formula & space group & case & theory & vacuum work function [eV] \\
\hline
LaFeGe3 & I4mm & (100) surface, 6.5 Å film & PBEsol & 4.01 \\